Simulation summary

Within HSE06 hybrid DFT, Ta–VO–La complex (threefold O site) in HfO2 at Δμ(O) = −2.5 eV is found to have a depth of the first electron of 2.09 eV, a relaxation energy of the first electron of 1.33 eV, a correlation energy U of 0.280 eV and a binding energy of 1.17 eV.